perovskite SrHfO3 with 1 substitutional Al_Hf and 1 interstitial H in 8 formula units, minimum-energy configuration among those sampled, fully optimized, P1 symmetry, a ≤ b ≤ c in pseudocubic notation, monodomain, clamped-cell response at 0 K; DFT (LDA) (remark: the same calculation in r2SCAN+rVV10 missed its lab check; the cell is polar, so this may be a frozen ferroelectric's response); lowest principal static dielectric constant 23.2; intermediate principal static dielectric constant 25.7; largest eigenvalue of the static dielectric tensor 45.5
lanthanum-doped TiO2 anatase with interstitial hydrogen (1 La in place of Ti and 1 H_int in 8 formula units), stress-free P1 cell, most stable atomic arrangement found, axes from the ideal anatase lattice (a ≤ b), evaluated for a single domain at 0 K with strain clamped; DFT (PBEsol) (remark: the same calculation in r2SCAN+rVV10 missed its lab check; the cell is polar, so this may be a frozen ferroelectric's response); lowest principal static dielectric constant 27.6; intermediate principal static dielectric constant 37.5; largest eigenvalue of the static dielectric tensor 68.0
Al-substituted rutile TiO2 with interstitial hydrogen (8-f.u. supercell, 1 Al_Ti, 1 H_i), minimum-energy arrangement among those tried, (001) film, biaxial in-plane strain = -2%, P1, ideal rutile coordinate system with a ≤ b, monodomain, strain clamped, T = 0 K; DFT (PBEsol) (remark: the same calculation in r2SCAN+rVV10 missed its lab check; undoped rutile TiO2 comes out much too soft); lowest principal static dielectric constant 69.4; intermediate principal static dielectric constant 139; largest eigenvalue of the static dielectric tensor 214
TiO2 (rutile phase, 8-f.u. supercell, 2 Ti replaced with Hf), one quasi-random cell, stress-free, space group P1, the ideal rutile cell's axes a ≤ b, single domain at 0 K and fixed strain; DFT (LDA) (remark: the same calculation in r2SCAN+rVV10 missed its lab check; the cell is polar, so this may be a frozen ferroelectric's response; undoped rutile TiO2 comes out much too soft); lowest principal static dielectric constant 100; intermediate principal static dielectric constant 173; largest eigenvalue of the static dielectric tensor 199
anatase-phase TiO2, (112) thin film, -3% in-plane biaxial strain, C2/c, ideal anatase setting with a ≤ b, single domain, clamped cell, 0 K; DFT (LDA) (remark: the same calculation in r2SCAN+rVV10 missed its lab check); lowest principal static dielectric constant 24.2; intermediate principal static dielectric constant 42.9; largest eigenvalue of the static dielectric tensor 56.0
rutile TiO2 with 1 N for O and 1 F for O in 8 formula units, lowest arrangement found, stress-free, space group Cm, the ideal rutile cell's axes a ≤ b, single domain at 0 K and fixed strain; DFT (LDA) (remark: the same calculation in r2SCAN+rVV10 missed its lab check; undoped rutile TiO2 comes out much too soft); lowest principal static dielectric constant 81.6; intermediate principal static dielectric constant 99.1; largest eigenvalue of the static dielectric tensor 144
anatase TiO2 co-doped with 1 Al and 1 V on Ti sites per 16 formula units, stress-free P1 cell, most stable atomic arrangement found, axes from the ideal anatase lattice (a ≤ b), evaluated for a single domain at 0 K with strain clamped; DFT (LDA) (remark: the same calculation in r2SCAN+rVV10 missed its lab check; the cell is polar, so this may be a frozen ferroelectric's response); lowest principal static dielectric constant 27.2; intermediate principal static dielectric constant 45.5; largest eigenvalue of the static dielectric tensor 54.1
perovskite NaTaO3, (001) film at 0% biaxial strain, space group Pnma, pseudocubic axes a ≤ b, single domain at 0 K and fixed strain; DFT (PBEsol) (remark: the same calculation in r2SCAN+rVV10 missed its lab check; the soft mode is very sensitive to the pseudopotentials); lowest principal static dielectric constant 139; intermediate principal static dielectric constant 149; largest eigenvalue of the static dielectric tensor 204